1. Co_5 on TiN(111):O, with O in all sites of the next N layer, prior to any reaction with the substrate: r2SCAN+rVV10 (remark: this method missed its lab check; an idealized termination) energy of the heaped or upright form less the flat-lying form -0.38 eV
2. supported Mo3 cluster on SiO2(101) in the α-cristobalite phase (NH2 density 4.9 nm⁻²), prior to any reaction with the substrate: r2SCAN+rVV10 (remark: this method missed its lab check; may include a change of the surface itself; rests on an intact structure that is metastable against reacting with the surface; the program warned about an electronic state; the surface is metastable, as it has a lower form) energy of the heaped or upright form less the flat-lying form -0.31 eV